Calculated properties

Formula, Space group, System, Theory, Remark, Surface formation energy [J/m^2]
tetragonal Hf4CoAg(110), P4/mmm, 8.9 Å thick film, DFT (LDA), doubtful: it includes the strain energy of another functional's geometry, 2.24